Simulation summary

compound	space group	case	functional	average volume per atom [Å3/atom]
rhombohedral Zn2BiSbO6	R-3	-	HISS	12.9
orthorhombic ordered Sn0.5Ge0.25Si0.25	Fmm2	-	PET-MAD-S 1.6 (machine-learned potential)	29.5
tetragonal YbPd2Si2	I4/mmm	-	PBEsol	16.8
hexagonal YZn3N3	P6_3/mmc	-	r²SCAN	12.3
orthorhombic ordered Mo0.5W0.5Ge2	Cmmm	P = 3 GPa	SCAN+rVV10	14.5
tetragonal Ru2IrNi2Al5	P4mm	+3% uniaxial deformation along [100]	PET-OMat-S (machine-learned potential)	13.2
trigonal CdIr2Sn2	P-3m1	+1% isotropic strain within the (0001) plane	SCAN	19.1
monoclinic strontium orthosilicate	P2_1/m	-	rigid-ion Morse (force field)	15.7